Computed values

Task: estimate the r²SCAN+rVV10 result for a C atom (bonded to 3 H and N, and to Rh of the surface) of intact adsorbed Ta(NMe2)5 on bare Rh(111) (coverage 1.01 per nm²) (remark: at best metastable, as a reacted form is lower).
Answer: shortest bond length C-H 1.10 Å, longest bond length C-H 1.12 Å, bond length C-N 1.46 Å, bond length C-Rh (to the surface) 2.45 Å and height above the adsorbate-free surface's top heavy atom 2.3 Å

Q: What does ωB97X-D3(BJ) give for gaseous AlH(NEtMe2)⁻ (doublet, in loosely held pieces, anion of: (ethyldimethylamine)hydridoaluminium) (remark: more diffuse functions might bind the anion more; the ion is at best metastable)?
A: The Hirshfeld charge on the Al atom is -0.62 e and the Hirshfeld spin population on the Al atom is 0.88.